Ba(ClO3)2·H2O (space group C2/c) by DFT-r2SCAN → magnetic moment per atom 0.00 Bohr magnetons per atom
ThTl3 (space group Pm-3m) by DFT-r2SCAN → magnetic moment per atom 0.00 Bohr magnetons per atom
AuAlGeSe4 (space group Pccm) by DFT-r2SCAN → magnetic moment per atom 0.00 Bohr magnetons per atom
CsPd2Bi4 (space group P4/mmm) by r2SCAN+rVV10 → magnetic moment per atom 0.00 Bohr magnetons per atom
LiBa4Sb3O12 (space group Im-3m) by DFT-r2SCAN → magnetic moment per atom 0.00 Bohr magnetons per atom
CaCrB4 (space group Cmmm) by DFT-r2SCAN → magnetic moment per atom 0.00 Bohr magnetons per atom
HgZn2S3 (space group P61) by r2SCAN+rVV10 → magnetic moment per atom 0.00 Bohr magnetons per atom
double perovskite Ba2CdWO6 by DFT-r2SCAN → magnetic moment per atom 0.00 Bohr magnetons per atom
NaCN2H (space group Pbcm) by DFT-r2SCAN → magnetic moment per atom 0.00 Bohr magnetons per atom
MgTiIr2 (space group Fm-3m) by DFT-r2SCAN → magnetic moment per atom 0.00 Bohr magnetons per atom
V2BS (space group P63/mmc) by DFT-r2SCAN → magnetic moment per atom 0.00 Bohr magnetons per atom
S2I2 (space group C2) by DFT-r2SCAN → magnetic moment per atom 0.00 Bohr magnetons per atom